Calculated properties

When BSi2P (I-42d) is calculated with PBEsol (remark: doubtful: the gap is so narrow that the bands may be inverted), the electron effective mass m* is 0.29 mₑ. We ran r2SCAN+D3(BJ)-ATM on monoclinic Ag$_{3}$In$_{2}$GaTe$_{6}$ (C2) (remark: doubtful: the gap is so narrow that the bands may be inverted) and found that its electron effective mass m* is 0.04 mₑ.